Computed values

According to a collision-limit estimate on ωB97M(2)//PBE0-D3(BJ), the gas-phase reaction Zr(iPr)4 → Zr(iPr)3 + iPr (remark: not checked against measurements) has a log10 of the upper-bound first-order rate constant (s⁻¹) in the high-pressure limit at 200 °C of -10.8, a log10 of the upper-bound first-order rate constant (s⁻¹) in the high-pressure limit at 300 °C of -5.5 and a log10 of the upper-bound first-order rate constant (s⁻¹) in the high-pressure limit at 400 °C of -1.8.
According to r2SCAN meta-GGA, LaCu$_{2}$ intermetallic in P6/mmm, no. 191 (geometry optimized at the r²SCAN level) has a resistivity–mean free path product for transport along a, constant-λ approximation of 9.96 ×10⁻¹⁶ Ω m², a product of bulk resistivity and electron mean free path for current along c, with constant mean free path of 15.6 ×10⁻¹⁶ Ω m² and a constant-mean-free-path ρλ (harmonic mean over the three principal axes) of 11.3 ×10⁻¹⁶ Ω m².
According to DFT-LDA, monoclinic P21/c HfO$_{2}$ with 9.38% anion-site N doping and 4.69% of O sites vacant for charge compensation (Hf$_{32}$O$_{55}$N$_{6}$ periodic cell, no epitaxial constraint, relaxed lattice) (remark: not checked against measurements) has a mean optical dielectric constant of 5.25.
At the HSE06 hybrid DFT level, a $\mathrm{Rh_{Si}}$ center in diamond cubic silicon in Fd-3m, no. 227 (overall spin moment 0 μB when the defect charge is +1, 1 μB when it is 0) (remark: such energies were too low in their lab check) shows a vertical emission energy for radiative electron capture at charge state +1 of 0.39 eV, a Franck-Condon photoionization energy for electron release from charge 0 of 0.74 eV, a vertical emission energy for radiative capture of a hole by the defect in charge state 0 of 0.40 eV and an E$_{abs}$ for hole photoemission to the valence band from q = +1 (vertical) of 0.75 eV.
At the r2SCAN+rVV10 level, a C atom (in C7H14HfN3; bonded to 3 H and N; one of 2 alike) of the adsorbed product of the step N-Hf(C5H5)(NMe2)2* + N2H4 → N-Hf(C5H5)(NMe2)(NHNH2)* + HNMe2 (earlier: HfCp(NMe2)3 binds at N-H and loses NMe2 as HNMe2) on (0001) face of beta-Si$_{3}$N$_{4}$ bearing 6.0 NH$_{2}$ and 6.0 NH species per square nanometre (surface coverage 0.67 nm⁻²) (remark: the product may have lower forms) shows a minimum C–H bond length of 1.09 Å, a maximum bond distance r$_{max}$(C–H) of 1.10 Å, a C–N bond length of 1.45 Å and a vertical position with respect to the top non-H surface atom prior to adsorption of 3.3 Å.
According to r2SCAN meta-GGA, LiTaO3 in R3c (LiNbO3-type structure, in shear on (0001) along [1-100], other stresses relaxed) has a small-strain shear modulus of 99 GPa.
At the HSE06 on r2SCAN geometries level, a Zn atom (neighbours O at 1.91, 1.91 and 2.06 Å; nearest metal Ga at 2.88 Å; 1.98 Å from the defect) at an O vacancy (charge +1; the missing O was bonded to 1 In, 1 Ga and 2 Zn; nearest metals Ga at 1.9 Å, Zn at 2.0 Å, Zn at 2.3 Å, In at 2.8 Å and Ga at 3.5 Å) in amorphous oxide with a metal composition of In:Ga:Zn = 1:3:6 (remark: a learned potential made the glass; this form is never the stable one in HSE06) shows a s contribution to the local spin moment in the PAW sphere of 0.036 electrons, a n$_{p}$↑ − n$_{p}$↓ within the atomic PAW sphere of 0.040 electrons and a local d spin magnetization in the PAW sphere of 0.008 electrons.
According to HSE06 hybrid DFT, a $\mathrm{N_{O}}$ center in rutile germanium dioxide (charge 0, spin 1/2, about C2v symmetry, nucleus: O with 3 Ge at 1.87 to 1.91 Å, 2.69 Å from the atom with the most spin, mean of 4 alike) has an oxygen-17 hyperfine interaction tensor eigenvalue closest to zero of 0.47 MHz, an oxygen-17 hyperfine interaction tensor eigenvalue with the middle absolute value of 0.81 MHz, a largest-magnitude principal value of the ¹⁷O hyperfine tensor of -6.42 MHz and a core correction A$_{1c}$ to the ¹⁷O Fermi-contact hyperfine coupling of 1.50 MHz.
At the PBE0-D3(BJ)//ωB97X-D3(BJ) level, the gas-phase dissociative electron attachment e⁻ + CH2=CMeCOOMe → CH3OC(O)CCH2 + CH3⁻ (parent molecule: methyl methacrylate) (remark: not checked against measurements) shows a thermochemical threshold E$_{th}$(0 K) of 4.31 eV.
At the r2SCAN+rVV10 level, NH$_{2}$ on the bare CoSi$_{2}$(111) surface, terminated by a complete Si-Co-Si trilayer (molecular adsorbate, areal density 0.91 nm⁻²) shows a surface deformation energy of 0.20 eV, a molecular deformation energy on adsorption of 0.05 eV, an interaction energy of adsorbate and substrate frozen in their adsorbed geometries of -3.92 eV, a ΔE$_{c}$,nl on adsorption (nonlocal dispersion term) of -0.14 eV, a ΔZPE_ads of 0.22 eV and an ω$_{max}$ of the adsorbate (harmonic) of 3563 cm^-1.
According to binary-encounter-Bethe (BEB) theory on Hartree-Fock orbitals with an ωB97M-V threshold, gaseous NiBr2 (name: nickel dibromide) (remark: not checked against measurements; Hartree-Fock's electronic state may differ from DFT's) has a total electron ionization cross section at 100 eV of 9.94 Å², a total electron ionization cross section at 200 eV of 7.80 Å², a total electron ionization cross section at 500 eV of 4.66 Å² and a total electron ionization cross section at 1000 eV of 2.88 Å².
At the transition-state theory on PBE0-D3(BJ) on r2SCAN+rVV10 geometries level, one Cl2 molecule in organosilicate glass (SiCOH) with CH2 as a quarter of its bridges (modelled as Si32C16O48H32) (remark: not checked against measurements; the glass is a bond-switching model; may hold only below about 10^4 Pa; for the intact gas, which may also react with the glass; may be too low, as a cell with no path isn't counted; uncertain by an order of magnitude or more; a real film may be far more permeable; in some cells one of the path's saddles is unconfirmed, so the barrier may be too low) shows a log10 of the permeability coefficient in mol/(m·s·Pa) at infinite dilution and 25 °C, median over 2 simulation cells of -56.6.
According to r2SCAN-D4//PBE0-D3(BJ), the gas-phase reaction Ti(NH2)(OMe)3 → Ti(NH2)(OMe)2 + OMe (remark: not checked against measurements) has a bond dissociation enthalpy, ΔH_298 of 394.7 kJ/mol.
According to HSE06 on r2SCAN geometries, an O atom (of a hydroxyl; neighbours Zn at 2.06 Å (which has 5 O), Zn at 2.12 Å (5 O), In at 2.20 Å (5 O); H at 0.995 Å; 1.0 Å from the defect) at interstitial H (charge -1; as a hydroxyl; nearest metals In at 2.5 Å, In at 2.6 Å, Zn at 2.6 Å, Zn at 2.8 Å and In at 2.9 Å) in amorphous oxide with a metal composition of In:Ga:Zn = 1:1:2 (remark: such values missed their lab check; a learned potential made the glass; metals trap two of the electrons, and in HSE06 such forms are almost never as stable as charge +1) has a ¹⁷O quadrupole coupling C_Q (eQV_zz/h) of -4.50 MHz and an EFG tensor asymmetry of 0.78.
At the r2SCAN with HSE06 band edges + a hydrogenic model with r2SCAN's band mass level, a $\mathrm{Ti_{i}}$ center in beta-gallium oxide (optimal growth conditions for doping, Ti at -3.27 eV on a chemical-potential scale where the pure element is 0) (remark: a lower state may be missing; not checked against measurements) shows a defect formation energy at the valence band maximum (q = +1) of 1.96 eV and a defect formation energy at the valence band maximum (q = 0) of 6.13 eV.
According to GGA-PBEsol, tetragonal (P42/nmc) ZrO2 with Lu on 18.8% of the cation sites and compensating vacancies on 4.69% of the O sites (stress-free, one quasi-random Zr26Lu6O61 cell) (remark: not checked against measurements; nearer to cubic than to tetragonal) has a computed energy band gap (counting any defect levels) of 3.65 eV.
At the r2SCAN+SOC level, Sr$_{3}$Ir$_{4}$Sn$_{4}$ intermetallic in I-43m, no. 217 (geometry optimized at the r²SCAN level) shows a specific Sharvin conductance, (001) plane of 0.218 ×10¹⁵ S/m², a specific Sharvin conductance, (110) plane of 0.215 ×10¹⁵ S/m² and a specific Sharvin conductance, (111) plane of 0.210 ×10¹⁵ S/m².
At the HISS level, O vacancy in the vicinity of the a-InGaZnO$_{4}$/a-HfO$_{2}$ interface (2.6 Å into the amorphous InGaZnO4 from interface 2, total charge +1, reaction: H in the O vacancy → the vacancy + H on a nearby anion) (remark: one path at one site in one model; not checked against measurements) shows an activation energy of the forward reaction of 1.95 eV, an E$_{TS}$ − E$_{FS}$ of 1.67 eV and a total-energy change from initial to final state of 0.28 eV.
At the PBE0-D3(BJ)//ωB97X-D3(BJ) level, the gas-phase dissociative ionization e⁻ + Ga(tBu)3 → Ga(tBu)2 + tBu⁺ + 2 e⁻ (remark: not checked against measurements) shows a thermochemical threshold E$_{th}$(0 K) of 9.10 eV.
According to HSE06 on r2SCAN+rVV10 geometries, La-doped monoclinic Hf$_{0.5}$Zr$_{0.5}$O$_{2}$ (P21/c) with La on 6.25% of cation sites and charge-compensating vacancies on 1.56% of O sites (+3% biaxial strain relative to the polar phase's (001) plane, lowest-energy orientation for this phase, one Hf$_{15}$Zr$_{15}$La$_{2}$O$_{63}$ SQS cell) (remark: not checked against measurements) has an energy of the highest filled state with respect to the polar Pca2_1 film's, with the anions as the alignment reference of 0.04 eV and an E$_{CBM}$ − E$_{CBM}$(polar Pca21 film), aligned at the anions of 0.15 eV.
At the ωB97M-V//ωB97X-D3(BJ) level, removal of one neutral bromine atom from gaseous TiCl$_{3}$Br⁻ to leave TiCl$_{3}$⁻ (remark: not checked against measurements; unsure, as CCSD(T) disagrees) shows an energy of dissociation at 0 K of 3.83 eV.
According to r2SCAN meta-GGA, an O atom (bonded to 2 In and 1 Ga; 2.89 Å from the defect) at an O vacancy holding one H (charge +1; as H on metal; the missing O was bonded to 2 Ga and 1 Zn; nearest metals Ga at 1.8 Å, Zn at 2.0 Å, Ga at 2.8 Å, In at 2.9 Å and In at 3.4 Å) in am-InGaZnO$_{4}$ (remark: not checked against measurements; a learned potential made the glass; includes a lasting rearrangement of the glass; without the cell's charged background, about 0.2 eV higher per unit of positive charge; with the core hole its sign may differ) has an initial-state O 1s core-level binding energy shift relative to the O average in the defect-free film of -0.48 eV and a defect-induced initial-state shift in the O 1s binding energy of the same atom of 0.04 eV.
According to rev-vdW-DF2, AlH2(CH3) adsorbed on Al-terminated Al3Ti(110) has a ΔE$_{ZPE}$ upon adsorption of 0.07 eV, a Bader charge on the adsorbate (net) of -1.06 e, a ΔΦ upon adsorption (1 adsorbate per 1.4 nm²) of 0.08 eV and an ω$_{max}$ of the adsorbate (harmonic) of 3016 cm^-1.
According to scalar-relativistic Hartree-Fock, a free pair of neutral helium and nickel atoms (lowest-energy electronic solution found, vs. two non-interacting atoms) (remark: not checked against measurements) has an interaction potential at an internuclear distance of 0.25 Å of 764.8 eV, an interaction potential at an internuclear distance of 0.3 Å of 492.4 eV, an interaction potential at an internuclear distance of 0.35 Å of 329.2 eV, an interaction potential at an internuclear distance of 0.4 Å of 228.0 eV, an interaction potential at an internuclear distance of 0.45 Å of 163.2 eV and an interaction potential at an internuclear distance of 0.5 Å of 120.2 eV.